compound; space group; functional; shear modulus [GPa]; Young modulus [GPa]
RhAlLa2O6; R-3, no. 148; DFT (r2SCAN); 77.1; 205